First-principles data

La2Pd3CuAl4 intermetallic in P-4m2, Li substituting for Cu, 1 out of 4; DFT-HSE06; DOS within ~0.4 eV of E_F: 0.556 states/eV per atom
BaSr2Fe2O6 (barium strontium iron oxide) in I4/mmm; DFT-PBEsol (remark: not the ground state); DOS within ~0.4 eV of E_F: 0.410 states/eV per atom; spin polarization near E_F: -64.54 %; Hill-averaged shear modulus G_H: 59.59 GPa; Young's modulus (Voigt–Reuss–Hill average): 147.9 GPa; stiffness matrix element C11: 148.4 GPa; stiffness matrix element C12: 53.04 GPa
ScNi7 intermetallic in P-6m2, neutral Ni monovacancy (site 1 of 3), 24 atoms per supercell; rMS-RPBEl; DOS within ~0.4 eV of E_F: 1.020 states/eV per atom; spin polarization near E_F: -55.00 %; total spin magnetic moment of the cell: 9.124 μB; max. atomic spin moment m_s: 0.614 μB
TiSnSe2Te2 in P2/m, neutral Sn-on-Ti antisite defect, 24 atoms per supercell; rVV10; DOS within ~0.4 eV of E_F: 0.552 states/eV per atom
GaB4P5 in R3m, Sn substituting for Ga, 1 out of 4; GFN1-xTB (tight binding); DOS within ~0.4 eV of E_F: 0.089 states/eV per atom
Zr6NbC7 (zirconium niobium carbide) in R-3m, neutral Zr monovacancy (site 2 of 3), 42 atoms per supercell; DFT-r2SCAN (remark: doubtful: the cell's symmetry or starting geometry may have kept it from a lower structure); DOS within ~0.4 eV of E_F: 0.205 states/eV per atom
YNiAu intermetallic in P21/c, In substituting for Au, 1 out of 8; HISS; DOS within ~0.4 eV of E_F: 0.457 states/eV per atom
Sm3InN in Pm-3m; DFT-PBEsol; DOS within ~0.4 eV of E_F: 4.136 states/eV per atom; spin polarization near E_F: 83.50 %; max. atomic spin moment m_s: 5.356 μB
MgPd5Ga2 intermetallic in I4/mmm, neutral Pd monovacancy (next to 4 Ga, 2 Mg and 6 Pd), 32 atoms per supercell; optB88-vdW; DOS within ~0.4 eV of E_F: 0.286 states/eV per atom
TaW3Se5Te3 in P3m1; DFT-r2SCAN; DOS within ~0.4 eV of E_F: 0.238 states/eV per atom
Sr2Al3Sn intermetallic in R-3m, Na substituting for Sr, 1 out of 8; DFT-r2SCAN; DOS within ~0.4 eV of E_F: 0.393 states/eV per atom
MnIr4 in I4/m; DFT-r2SCAN (remark: not the ground state); DOS within ~0.4 eV of E_F: 0.799 states/eV per atom; spin polarization near E_F: 28.23 %; Hill-averaged shear modulus G_H: 182.6 GPa; Young's modulus (Voigt–Reuss–Hill average): 454.6 GPa; stiffness matrix element C11: 504.3 GPa; stiffness matrix element C12: 187.6 GPa
boron carbide (B13C2); DFT (LDA); DOS within ~0.4 eV of E_F: 0.218 states/eV per atom
Zr2CuTe4 (zirconium copper telluride) in I41/amd; DFT-HSE06; DOS within ~0.4 eV of E_F: 0.400 states/eV per atom
YNi2Zn3 in P6/mmm, Sr substituting for Y, 1 in 6; DFT-r2SCAN; DOS within ~0.4 eV of E_F: 0.557 states/eV per atom
Y4Zn3Al intermetallic in R-3m; r2SCAN+SOC; DOS within ~0.4 eV of E_F: 0.688 states/eV per atom
Hf4AuZnC2 (hafnium gold zinc carbide) in P-6m2, neutral Zn-on-Hf antisite defect (site 1 of 2), 32 atoms per supercell; OFR2; DOS within ~0.4 eV of E_F: 0.579 states/eV per atom
Hf3CrAl3Ge2 (hafnium chromium aluminum germanide) in P31m; AM05; DOS within ~0.4 eV of E_F: 0.512 states/eV per atom
Ni2AuCuSn4 in P-3m1, Cd substituting for Sn (next to 3 Cu and 3 Ni), 1 in 16; DFT-HSE06; DOS within ~0.4 eV of E_F: 0.344 states/eV per atom
Ba4MgAg2 intermetallic in P63/mmc, neutral Ba monovacancy (6-fold site), 42 atoms per supercell; DFT-r2SCAN; DOS within ~0.4 eV of E_F: 0.958 states/eV per atom
Zr3Ta5C8 in C2/m, neutral Zr vacancy (site 2 of 2), 48-atom cell; DFT-PBEsol; DOS within ~0.4 eV of E_F: 0.266 states/eV per atom
ScMnFe4 intermetallic in F-43m, Ru substituting for Fe, 1 out of 16; BEEF-vdW; DOS within ~0.4 eV of E_F: 1.050 states/eV per atom; spin polarization near E_F: -5.86 %; total spin magnetic moment of the cell: 41.46 μB; max. atomic spin moment m_s: 3.526 μB
hexagonal MgB2, Zr substituting for Mg, dopant: Zr, 12.5%; DFT-HSE06; DOS within ~0.4 eV of E_F: 0.155 states/eV per atom
Si3C in P-1, P substituting for Si (site 5 of 6), 1 in 24; DFT (LDA); DOS within ~0.4 eV of E_F: 0.161 states/eV per atom
MgHfBi intermetallic in I4/mmm, Cd substituting for Mg, dopant: Cd, 25%; optB88-vdW; DOS within ~0.4 eV of E_F: 0.440 states/eV per atom
delta-AuSn; WC; DOS within ~0.4 eV of E_F: 0.330 states/eV per atom
SrCa3Zn2 intermetallic in P4mm, neutral Sr monovacancy, 24 atoms per supercell; r2SCAN+SOC; DOS within ~0.4 eV of E_F: 0.835 states/eV per atom
Ti2MoAlC2 (titanium molybdenum aluminum carbide) in P63mc, neutral Ti-on-Al antisite defect, 48 atoms per supercell; r2SCAN+SOC; DOS within ~0.4 eV of E_F: 0.383 states/eV per atom
CaCo2SiP in I4mm, neutral Si monovacancy, 25 atoms per supercell; DFT (LDA); DOS within ~0.4 eV of E_F: 0.624 states/eV per atom
Zr3Pd4Sb4 in P1, neutral Sb vacancy (site 3 of 4), 33-atom cell; DFT-PBEsol; DOS within ~0.4 eV of E_F: 0.442 states/eV per atom
Al5Si (aluminum silicide) in P31m, Ga substituting for Si, 1 out of 12; DFT-HSE06; DOS within ~0.4 eV of E_F: 0.385 states/eV per atom
Hf4IrPd intermetallic in P4/mcc, Pt substituting for Pd, 1 out of 4; DFT-r2SCAN; DOS within ~0.4 eV of E_F: 1.018 states/eV per atom